Computed values

compound; space group; experiment; theory; remark; result
BaLu2O4; #227; -; HSE06; -; computed energy gap 4.4 eV
scheelite-type PbWO4; -; band gap = 3.9 eV (scheelite); an optimally tuned hybrid with spin-orbit coupling; -; computed energy gap 4.8 eV
Pt9B; #160; -; PBE; -; atomic volume 15 Å3/atom
CsBaF3; #148; -; r2SCAN; -; E_f -3.6 eV per atom
K3NaO2; P42/mcm; -; HSE06; -; atomic volume 20 Å3/atom
Cs3Ag3BiAs; #160; -; r2SCAN+rVV10; -; E_f -0.4 eV per atom
FeNbO4; #18; -; r2SCAN+rVV10; -; "max. atomic moment 3.75 μB; magnetization 0.00 T; energy advantage of parallel spin alignment over the best alternative arrangement -199.4 meV per magnetic atom"
Li3NiFe2F12; #109; -; r2SCAN+U; -; net spin moment 0.1 μB per atom
MnCr2O8; P-3; -; r2SCAN+U+rVV10; the magnetic order is undecided; net spin moment 0.3 μB per atom
Na3YBr6; #14; -; HSE06; -; computed energy gap 5.5 eV
Cs2Cu2TiS4; P42/mcm; -; HSEsol; -; E_f -1.2 eV per atom
CsK2Bi; F-43m; -; r2SCAN+rVV10; -; E_f -0.5 eV per atom